Calculated properties

Crystal & Symmetry & Method & Result \\
\hline
SnHg$_2$Br$_8$ & C2/m, No. 12 & r2SCAN+rVV10 & mean atomic volume 32.9 Å^3/atom \\
Sc8PtGa2 & C2/m & r2SCAN meta-GGA & number of electrons in occupied 4p states per Ga atom 2.9; occupied Ga 4p band center relative to the Fermi level -2.00 eV \\
Pu$_2$AcK$_3$Te$_6$ & C2/m, No. 12 & r2SCAN+rVV10 & energy above hull (E$_{hull}$) 4 meV/atom; energy of cohesion 3.97 eV per atom; density ρ 5.82 g/cm³; formation energy per atom including spin-orbit coupling -1.532 eV per atom \\
CaB$_3$O$_4$(OH)$_3$·H$_2$O & P2$_1$, No. 4 & r2SCAN meta-GGA & computed band-gap energy 6.34 eV \\
L12 Al$_3$Li & - & r2SCAN meta-GGA & wavelength of the dip in reflectivity 690 nm; R$_{min}$ at the reflectivity dip 72 % \\
CdLaNaCl$_6$ & P$\bar{3}$1c, No. 163 & r2SCAN+rVV10 & Cl NQCC (absolute value) 11.7 MHz; highest nuclear quadrupole resonance frequency of chlorine 6.74 MHz \\
SnRhSr$_2$O$_6$ & P2$_1$/c, No. 14 & r2SCAN meta-GGA & E$_f$ -2.12 eV per atom \\
Zr$_2$SbS & R3m, No. 160 & r2SCAN meta-GGA & density of states at the Fermi energy 0.59 per eV per atom \\
Ag$_2$Mg$_3$Y$_2$ & C2/m, No. 12 & r2SCAN meta-GGA & interband imaginary permittivity ε″ at 3 eV 5.9; interband imaginary permittivity ε″ at 5 eV 4.0 \\
Mg$_3$LaAs$_3$ & Pnma, No. 62 & r2SCAN meta-GGA & electron effective mass m$_e$* along the b direction 0.26 mₑ; m$_e$*[001] 0.36 mₑ; m$_e$* along a 1.8 mₑ \\
CsKRuF6 & Cm & r2SCAN meta-GGA & energy above hull (E$_{hull}$) 20 meV/atom; energy of cohesion 4.04 eV per atom; density ρ 4.15 g/cm³ \\
Cr$_2$Mn$_3$Ca$_2$Ba$_7$O$_{20}$ & C2/m, No. 12 & r2SCAN+U & Cr NQCC (absolute value) 34.6 MHz; highest nuclear quadrupole resonance frequency of chromium 17.3 MHz \\
BiGa$_8$As$_7$ & F$\bar{4}$3m, No. 216 & GW (G0W0@HSE06) & QP weight at the VBM 0.78; Z(CBM) 0.78 \\
InRu$_4$Hf$_5$ & P4/mmm, No. 123 & r2SCAN meta-GGA & Hf 5d partial density of states at the Fermi level per eV per Hf atom 0.38; Ru 4d partial density of states at the Fermi level per eV per Ru atom 0.18; In 5s partial density of states at the Fermi level per eV per In atom 0.012; In 5p partial density of states at the Fermi level per eV per In atom 0.26 \\
Sn$_3$PdCa & I4mm, No. 107 & r2SCAN meta-GGA & Pd NQCC (absolute value) 51.5 MHz; highest nuclear quadrupole resonance frequency of palladium 15.5 MHz \\
PuO$_2$(SO$_4$) (plutonyl sulfate) & P2$_1$/c, No. 14 & r2SCAN meta-GGA & Pu spin moment magnitude (with SOC) 1.49 Bohr magnetons; net spin moment μ$_S$ from a spin-orbit calculation 1.86 μB per formula unit \\